Hg_Al in tetragonal intermetallic HfNb2Al2 in P4/mbm, #127 (on 1 of 12 sublattice sites) was studied in r2SCAN-L (remark: doubtful: it includes the strain energy of another functional's geometry), where its substitution energy equals 2.2 eV. Se_N in orthorhombic ZnGaNO in Pca21, #29 (on 1 of 8 sublattice sites) was studied in PET-OMat-S (machine-learned potential), where its substitution energy equals 1.6 eV. O substituting for N (next to 2 Hf, 2 Ta and 2 Zr) in HfZr3Ta2N6 in Cm (1 in 18) was studied in r2SCAN, where its substitution energy equals -1.3 eV. I substituting for Te (site 1 of 4) in HfZr2Se2Te4 in P1 (1 in 16) was studied in rVV10, where its substitution energy equals -0.6 eV. Within r2SCAN, Pb substituting for Al in Cd4Al6O12Te in I-43m (1 in 12) is found to have a substitution energy of 7.4 eV. Lu_Cd in cubic cadmium sulfide in F-43m, #216 (on 1 of 16 sublattice sites) was studied in HSE06 (remark: doubtful: it includes the strain energy of another functional's geometry), where its substitution energy equals -1.7 eV. Cd substituting for Ca in CaCuBN in P4/nmm (1 in 8) was studied in r2SCAN, where its substitution energy equals 3.9 eV. Within HSE06, Zr_Sc in monoclinic ScO2 (scandium dioxide) in C2/m, #12 (on 1 of 8 sublattice sites) (remark: doubtful: it includes the strain energy of another functional's geometry) is found to have a substitution energy of 1.7 eV. Ge_Co in Heusler MnCo2Sn (on 1 of 16 sublattice sites) was studied in r2SCAN, where its substitution energy equals 1.4 eV. Mg_Zn in hexagonal intermetallic NbIrZn in P-62m, #189 (on 1 of 9 sublattice sites) was studied in HSE06, where its substitution energy equals 0.5 eV. N substituting for C in Ti4Sn2CP in P-3m1 (1 in 4) was studied in TM (remark: doubtful: it includes the strain energy of another functional's geometry), where its substitution energy equals -1.4 eV. Fe_Cu (site 1 of 2) in monoclinic Cu (copper) in C2/m, #12 (on 1 of 27 sublattice sites) was studied in r2SCAN, where its substitution energy equals 0.8 eV.